Simulation summary

[EAM (force field)] Fe2Pt3PdNi2 in Pmm2: lowest ω_opt(Γ) (< 0 if imaginary) = 85.68 cm^-1
[DFT-PBE] ordered HgS0.75Se0.25 in #156: lowest ω_opt(Γ) (< 0 if imaginary) = 19.59 cm^-1
[PET-MAD-S 1.6 (machine-learned potential)] InGaPAs in #115, +1.5% biaxial strain in (001), no Poisson relaxation: lowest ω_opt(Γ) (< 0 if imaginary) = 54.44 cm^-1
[DFT-PBE] Ga2Al2P3As in #38, -2.4% [010] uniaxial strain: lowest ω_opt(Γ) (< 0 if imaginary) = 76.98 cm^-1
[GFN1-xTB (tight binding)] SiGe in P-6m2, +1.6% biaxial strain in the (10-10) plane: lowest ω_opt(Γ) (< 0 if imaginary) = 49.00 cm^-1
[MACE-MPA-0 (machine-learned potential)] 312 MAX phase Ti3C2Ge, +1.5% biaxial strain in (0001), no Poisson relaxation: lowest ω_opt(Γ) (< 0 if imaginary) = 73.48 cm^-1
[DFT-PBE] EuGe2-type calcium disilicide: lowest ω_opt(Γ) (< 0 if imaginary) = 173.5 cm^-1
[MACE-MPA-0 (machine-learned potential)] B2PN, isolated sheet (remark: doubtful: it relaxed to a cell whose proportions differ from the given one's by over 8%): lowest ω_opt(Γ) (< 0 if imaginary) = 60.58 cm^-1